Simulation summary

HSE06+rVV10 on r2SCAN+rVV10 geometries run on 1H-WSe2 monolayer, free-standing, with one top-side Se point vacancy and one Cd atom (remark: not checked against measurements) finished: top-to-bottom penetration barrier (E_b) from the as-landed adsorbed state = 5.39 eV, energy barrier for penetration through the sheet from below, measured from the landing site = 4.96 eV